Calculated properties

NiP4 (P21/c) by r2SCAN meta-GGA => electronic DOS at the Fermi energy 0.46 per eV per atom
SnBaSi₂O₆ (Cmcm, no. 63) by r2SCAN meta-GGA => B/G ratio 1.81, longitudinal sound velocity 5.54 km/s, transverse sound velocity 3.12 km/s, Debye sound velocity v_D 3.47 km/s, T_D 418 K, minimum phonon thermal conductivity 1.1 W/(m K)
Zn₂CuRhCa₄ (P-6m2, no. 187) by r2SCAN+rVV10 => V_zz(Rh) 2.34 ×10²¹ V/m², rhodium electric field gradient (EFG) asymmetry parameter 0.00, V_zz(Cu) 3.88 ×10²¹ V/m², copper electric field gradient (EFG) asymmetry parameter 0.00, magnitude of the Cu quadrupole coupling constant 20.7 MHz, maximum copper nuclear quadrupole resonance (NQR) frequency 10.3 MHz
IrPd4In5 (P4/mmm) by r2SCAN meta-GGA => electronic DOS at the Fermi energy 0.31 per eV per atom
C14H18O10S2 (P-1) by r2SCAN+rVV10 => mean C Bader volume 8.7 Å^3, mean H Bader volume 4.9 Å^3, mean O Bader volume 17.2 Å^3, mean S Bader volume 15.9 Å^3
In₄Pd₅Sc (P4/mmm, no. 123) by r2SCAN meta-GGA => mean atomic volume 17.5 Å^3/atom
Ti2VPd9 (P4/mmm) by r2SCAN meta-GGA => electronic DOS at the Fermi energy 0.26 per eV per atom
C₆H₈Cl₄N₄Pd (P2₁/c, no. 14) by HSE06 hybrid DFT => computed min. direct gap 3.16 eV, computed band gap with SOC 3.02 eV
InRhCa (P-62m, no. 189) by r2SCAN meta-GGA => electronic DOS at the Fermi energy 0.45 per eV per atom
Mn₃OF₅ (C2/m, no. 12) by r2SCAN+U => electron DOS mass m_de 7.8 m0, N_C (300 K) 5.4e+20 cm⁻³, gap to the next-higher conduction band in the same spin channel 0.01 eV, effective mass (holes) 6.4 m0, hole DOS effective mass 5.4 m0, valence band effective density of states N_v at 300 K 3.1e+20 cm⁻³
Zn₂PdMgLa (Imm2, no. 44) by r2SCAN meta-GGA => C11 81.8 GPa, C12 64.3 GPa, C13 64.1 GPa, C22 83.3 GPa, C23 54.6 GPa, C33 95.3 GPa
SnY₂La (P4/mmm, no. 123) by r2SCAN meta-GGA => optical absorption per unit volume of a small spherical particle in water between 400 and 700 nm 21 μm²/μm³, optical absorption per unit volume of a small spherical particle in water between 700 and 1350 nm 6.3 μm²/μm³